DFT results

Q: What does r2SCAN give for a (110)-oriented surface of Ta3Al2Si4 (space group Fddd)?
A: The WF is 4.22 eV.

Task: estimate the r2SCAN+rVV10 result for a (331)-oriented surface of CaGdHg2 (space group Fm-3m).
Answer: WF 3.25 eV

Q: What does r2SCAN give for a (112)-oriented surface of Mn2CoGe (space group I-4m2)?
A: The WF is 4.39 eV.

Task: estimate the r2SCAN result for a (201)-oriented surface of Th3Si2 (space group P4/mbm).
Answer: WF 3.30 eV

Q: What does r2SCAN give for the (10-13) surface of MnCo3Ge2 (space group P-3m1)?
A: The WF is 4.56 eV.

Task: estimate the r2SCAN result for a (001)-oriented surface of HfVMo (space group Imma).
Answer: WF 3.74 eV

Q: What does r2SCAN give for a (411)-oriented surface of ScAu8 (space group I4/mmm)?
A: The WF is 4.81 eV.

Task: estimate the r2SCAN result for a (101)-oriented surface of Y3Au (space group Pnma).
Answer: WF 3.05 eV

Task: estimate the r2SCAN result for a (023)-oriented surface of Ti4SiC2 (space group Cmcm).
Answer: WF 3.74 eV

Q: What does r2SCAN give for the (20-21) surface of RbNi2In9 (space group P6/mmm) (no spin)?
A: The WF is 3.83 eV.

Q: What does r2SCAN give for a (51-1)-oriented surface of V8MoCr2 (space group C2/m)?
A: The WF is 4.69 eV.

Q: What does r2SCAN give for a (10-13)-oriented surface of TbPt3Zn2 (space group P63/mmc)?
A: The WF is 4.03 eV.

Task: estimate the r2SCAN result for a (310)-oriented surface of Cu2SnTe2S (space group Cmc21).
Answer: WF 5.01 eV

Q: What does r2SCAN give for the (001) surface of ThMoC2 (space group Pnma)?
A: The WF is 3.93 eV.

Q: What does PBEsol give for a (10-10)-oriented surface of C14 TiZn2 (space group P63/mmc)?
A: The WF is 4.43 eV.

Q: What does r2SCAN give for a (001)-oriented surface of epsilon-Ag3Sn?
A: The WF is 4.35 eV.